Computed values

Calculations on oxygen vacancy near the a-HfO2/a-Al2O3 interface (distance to interface 1 = 1.9 Å, in a-Al2O3, Al coordination number 3) with HSE (remark: one site in one model; not converged with the cell's size; a lower structure may be missing; this method missed its lab check) yield a spacing of the (q/q−1) and (q+1/q) charge transition levels, U_eff = ε(q/q−1) − ε(q+1/q), at q = +1 of -0.86 eV.

With PBEsol on r2SCAN geometries, we obtain for rhodium incorporated on the nitrogen sublattice in tantalum(III) nitride (TaN) (P-6m2, no. 187) (remark: not checked against measurements) an E_sol(Rh) vs. bulk Rh and N2 of 9.67 eV.

With RPBE, we obtain for F diffusion in bulk Rh (remark: the same calculation in r2SCAN missed its lab check) a F–V pair migration energy (Rh sites) of 1.81 eV and an Em of interstitial F of 0.80 eV.

With r2SCAN ΔSCF on r2SCAN+rVV10 geometries, we obtain for a C atom (bonded to 3 H and N; one of 2 alike) of intact adsorbed SiMe3(NMe2) on beta-Ga2O3 (010) (clean surface) (surface concentration Γ = 0.73 nm⁻²) (remark: its lab check passed, but had no case like this; the surface is metastable, as it has a lower form) a C 1s binding energy (referenced to the vacuum level of the adsorbate-free surface, calibrated to one measured line) of 291.61 eV.

With r2SCAN+rVV10, we obtain for the band of the bend of SiH bonded to three Mo (the lower in wavenumber of 2 such; one mode per cell) at the reacting site before the step Cl* + SiH3* → SiH3Cl (earlier: SiH3Cl dissociates at its bond to Cl) on Mo(110) (clean) (simulation cell of 1.1 nm²) (remark: such values missed their lab check in r2SCAN+rVV10) a harmonic vibrational wavenumber ν̃ of 492 cm-1.

With PBEsol on HSE06 geometries, we obtain for the tungsten–carbon complex (W_Hf–C_O) in monoclinic hafnium(IV) oxide (P21/c, no. 14) (charge state -1, total spin 1/2, O site with CN = 4 (avg. O–Hf 2.20 Å), point group ≈ C1) a N↑ − N↓ summed over all C atoms of -0.03 electrons, a N↑ − N↓ summed over all Hf atoms of 0.07 electrons, a N↑ − N↓ summed over all O atoms of 0.24 electrons and a N↑ − N↓ summed over all W atoms of 0.72 electrons.

Calculations on a Sb atom (in C2H7NSSb; bonded to N and S, and to O of the surface) of the adsorbed product of the step O-Sb(NMe2)2* + H2S → O-Sb(NMe2)(SH)* + HNMe2 (earlier: Sb(NMe2)3 binds at O-H and loses NMe2 as HNMe2) on α-cristobalite SiO2(101) surface with 4.9 single silanol groups per nm² (surface concentration Γ = 0.61 nm⁻²) with r2SCAN on r2SCAN+rVV10 geometries (remark: the product may have lower forms; less sure, as electrons probably drifted into a level that the hole pulls down) yield a Bader charge on core-ionised Sb, counting the hole's positive charge of 1.83 e and an adsorbate Bader electron gain in the core-hole state (overstates charge transfer) of 0.21.

With PBE0-D4//rev-vdW-DF2, we obtain for the sublimation Cu4(C6H14PSe2)4(s) → Cu4(C6H14PSe2)4(g) (C6H14PSe2 has SMILES CC(C)P(=[Se])([Se-])C(C)C) (molecular solid, P21/c, 4 f.u. per primitive cell) (remark: the same calculation in rev-vdW-DF2 missed its lab check on differences between like compounds) an energy of sublimation in the static-lattice approximation of 212.6 kJ mol⁻¹, a subl. enthalpy (298 K, ΔE_static − 2RT approximation) of 207.6 kJ mol⁻¹ and a D4 vdW part of the vibrationless sublimation energy of 241.7 kJ mol⁻¹.

With r²SCAN, we obtain for an O atom (bonded to 1 In and 2 Zn; 3.69 Å from the defect) at an O vacancy (charge +2; the missing O was bonded to 4 Zn; nearest metals Zn at 2.4 Å, Zn at 2.8 Å, Zn at 3.0 Å, Zn at 3.1 Å and Ga at 3.6 Å) in a-In–Ga–Zn–O with cation ratio In:Ga:Zn = 1:3:6 (remark: not checked against measurements; a learned potential made the glass; includes a lasting rearrangement of the glass; without the cell's charged background, about 0.2 eV higher per unit of positive charge; with the core hole its sign may differ) an initial-state O 1s core-level binding energy shift relative to the O average in the defect-free film of -0.14 eV and an initial-state O 1s core-level binding energy shift relative to the same atom in the defect-free structure of 0.23 eV.

With r2SCAN+rVV10, we obtain for tetragonal (P42/nmc) Hf0.5Zr0.5O2 with Se on 1.56% of the anion sites (stress-free, one quasi-random Hf16Zr16O63Se cell) (remark: the tetragonal cell is distorted, and is tetragonal only on average) an average Born effective charge of Hf of 5.27 e, an average Born effective charge of Zr of 5.39 e, an average Born effective charge of O of -2.68 e and an average Born effective charge of Se of -1.74 e.

Calculations on a surface Si atom (bonded to 2 Si and 4 Ti, and to S of the adsorbate; 0.1 Å below the adsorbate-free surface's top heavy atom) beside adsorbed atomic S on bare C54-TiSi2(001) (coverage 0.64 per nm²) with PBEsol ΔSCF on r2SCAN+rVV10 geometries (remark: its lab check passed, but had no case like this; the thin slab distorts; the surface is metastable, as it has a lower form) yield a Si 2p3/2 core-level binding energy relative to EF (calibrated against one experimental peak) of 99.78 eV and an EB(Si 2p3/2) − EB(substrate Si 2p3/2) of 0.62 eV.

With RPBE//r2SCAN+rVV10, we obtain for the reaction O-Y(MeCp)2* + H2O → O-Y(MeCp)(OH)* + MeCpH (co-reactant's ligand exchange; following O-H* + Y(MeCp)3 → O-Y(MeCp)2* + MeCpH; the grafted Y is bonded to one O and one OH of the surface) on OH-covered bixbyite Y2O3(111), bridging OH site density 3.1 per nm² (surface supercell of 1.94 nm²) (remark: r2SCAN+rVV10 missed its lab check on barriers; the barrier may be largely the molecule's release from another site; the path ends above the lowest product, and the step's own rise may be far lower) an overall kinetic barrier for reaction and desorption (largest cumulative climb between any state and a later one) of 0.85 eV.

Calculations on an O atom (bonded to 3 In at 2.06 to 2.11 Å) in amorphous In-Ga-Zn oxide (In:Ga:Zn = 4:1:1) (defect-free, quenched sample 5) with r2SCAN with semicore states (remark: such values missed their lab check; a learned potential made the glass) yield a ¹⁷O quadrupolar coupling constant C_Q of 5.40 MHz.

With ωB97M-V with measured sublimation enthalpies and rev-vdW-DF2's formation energy of the solid, we obtain for the reaction 2 AlH(CH3)2(g) + RuO4(g) -> RuAl2(s) + 4 CO(g) + 7 H2(g), per formula unit of RuAl2 (remark: this method missed its lab check) a ΔrH(298 K) of -5.89 eV.

With optB88-vdW//rev-vdW-DF2, we obtain for AlClI2 adsorbed on the Cl-precovered (6.6 nm⁻²), Al/Co-terminated CoAl(110) surface (A = 0.91 nm²) (remark: the same calculation in rev-vdW-DF2 missed its lab check on clean surfaces; the layer rearranges into a higher form than its reference, and a lower one may exist) an Ead (negative = bound) of -1.01 eV.

With GGA-PBEsol, we obtain for a freestanding 2.94 nm thick membrane with (100) surface orientation, made of nickel (Ni) (Fm-3m, no. 225) (17-atomic-layer-thick film) a maximum magnetic moment per atomic site of 0.72 μ_B, a minimum local magnetic moment (negative if antiparallel to the largest) of 0.61 μ_B and a signed sum of atomic magnetic moments in the 17-atom cell of 10.80 μ_B.